DFT results

orthorhombic BaCaMgAs₂(001) (Cmc2₁, no. 36) by r2SCAN+rVV10 (remark: may be polar) -> surface energy 0.76 J/m2